First-principles data

1. PbCo2F6 (P-31m): PBEsol heat of formation -1.9 eV/atom
2. platinum silicide Pt7Si (Fm-3m): PET-OMAD-S (machine-learned potential) speed of sound (longitudinal, polycrystalline) 4.034 km s⁻¹, vt (polycrystal) 1.591 km s⁻¹, θD from the mean sound velocity 219.0 K
3. Y3PdAg2 (P4/mmm), on the lattice of Y3PdZn2: r2SCAN density of states within about 0.2 eV of the Fermi energy 0.668 states/eV per atom
4. ScInSe2 (P-3m1): PET-MAD-S 1.6 (machine-learned potential) compression modulus 38 GPa